DFT results

[rev-vdW-DF2] CH2CHCHCHCHCH_ads on copper (111): shortest C–Cu bond length between adsorbate and surface = 1.98 Å, max. C-C bond length (adsorbate) = 1.45 Å